{"formula": "Sc4Tc3Ni", "sg": "Im-3m", "xc": "r2SCAN meta-GGA", "formation energy from the elements [eV/atom]": -0.1}
{"formula": "SbNF10", "sg": "P4/n", "xc": "r2SCAN+rVV10", "formation energy from the elements [eV/atom]": -1.6}
{"formula": "BeB₂S₄", "sg": "I-4, #82", "xc": "r2SCAN, at 300 K with vibrations", "r2SCAN volume at 300 K including vibrational effects [Å³/atom]": 14.31}
{"formula": "Ho₃AsSeS", "sg": "P6₃mc, #186", "xc": "r2SCAN+rVV10, for the best-conducting or the mean polarisation", "remark": "above a zero of ε1 at 2.20 eV that is too damped to count", "ħω_p of the lowest plasmon (most conductive polarisation or polarisation average) [eV]": 17.44}
{"formula": "IrPdPt", "sg": "P-3m1, #164", "xc": "r2SCAN+rVV10", "volume [Å³/atom]": 15}
{"formula": "NiFe₂PdO₆", "sg": "R3, #146", "xc": "r2SCAN+U", "largest site-resolved magnetic moment [μB]": 3.91, "μ_0M_s [T]": 0.91, "energy gain of the FM state over the most stable alternative spin configuration [meV per magnetic atom]": -77}
{"formula": "spinel Sn3N4", "sg": "Fd-3m", "xc": "r2SCAN meta-GGA", "G [GPa]": 107, "Young's modulus [GPa]": 270, "lab value": "shear modulus 64 GPa (γ, spinel, nanoindentation)"}
{"formula": "Sr₄CrV₃O₁₂", "sg": "Cmmm, #65", "xc": "r2SCAN+U", "remark": "without LO-TO splitting", "maximum zone-center phonon frequency (no LO-TO splitting) [cm^-1]": 775}